Computed values

| Formula | Symmetry | Method | Electron band mass [m₀] |
|---|---|---|---|
| monoclinic Ag4Cd2SnGeS8 | Pm | r2SCAN | 0.15 |